Calculated properties

## CdCN2 (space group No. 166)
RPA@r2SCAN results
ΔHf: 0.11 eV atom⁻¹

## Sr3Cu2O5 (space group No. 71)
MACE-MPA-0 (machine-learned potential) results
ΔHf: -2.08 eV atom⁻¹

## NaIrTe2 (space group No. 164)
SevenNet-0 (machine-learned potential) results
ΔHf: -0.50 eV atom⁻¹

## Ag2PbBr4 (space group No. 12)
hybrid DFT (HSE06) results
ΔHf: -0.76 eV atom⁻¹

## CsInCl3 (space group No. 148)
r2SCAN+D3(BJ)-ATM results
ΔHf: -1.78 eV atom⁻¹

## CsNaZn2Sb2 (space group No. 164)
vdW-DF3-opt2 results
ΔHf: -0.38 eV atom⁻¹

## Lu3N2 (space group No. 164)
DFT (PBEsol) results
ΔHf: -1.53 eV atom⁻¹

## SrGa3 (space group No. 166)
DFT (r2SCAN) results
ΔHf: -0.39 eV atom⁻¹

## Mg2Y3Lu (space group No. 123)
DFT (PBEsol) results
ΔHf: -0.04 eV atom⁻¹

## Ag3TlTiS4 (space group No. 215)
DFT (PBEsol) results
ΔHf: -0.57 eV atom⁻¹

## Fe6ZnSi (space group No. 123)
DFT (r2SCAN) results
ΔHf: -0.07 eV atom⁻¹

## Sc2HfGa (space group No. 123)
optB86b-vdW results
ΔHf: -0.32 eV atom⁻¹